formula, space group, method, contrast of the reflectance between polarisations at 532 nm [points]
Pt3Ga2Al4, P-3m1, r²SCAN, 2